DFT results

Calculations on AlPSe3S (P1) (temperature: 600 K) with r2SCAN+rVV10 yield a cubic anharmonic force as a percentage of the harmonic force at classical thermal displacements of 23, a percentage of the inverse lifetime of heat-carrying phonons due to four-phonon collisions of 18 and a percentage contribution of tunneling to thermal conductivity of 4. With DFT-r2SCAN, we obtain for MgZnSeS (R3m) (at 300 K) a cubic anharmonic force as a percentage of the harmonic force at classical thermal displacements of 20, a percentage of the inverse lifetime of heat-carrying phonons due to four-phonon collisions of 13 and a percentage contribution of tunneling to thermal conductivity of 1.